According to AMSET, without screening, in r²SCAN with spin-orbit coupling, cubic Au3NbTe4 in P-43m, cubic (temperature: 300, carriers: electrons, doping: 19) has a μ_e (AMSET, 300 K) of 36 cm²/Vs and a thermoelectric power from AMSET for 10¹⁹ electrons/cm³ at room temperature of -512 μV/K.
At the AMSET in r²SCAN level, B1 magnesium oxide (temperature: 300, carriers: electrons, doping: 19) shows a μ_e (AMSET, 300 K) of 234 cm²/Vs, a thermoelectric power from AMSET for 10¹⁹ electrons/cm³ at room temperature of -148 μV/K and a peak n-type thermoelectric power factor S²σ at room temperature from AMSET of 4.3 μW/(cm K²). Experiment gives it an electron mobility of 10 cm²/(V s) (rocksalt, 300 K, Hall mobility).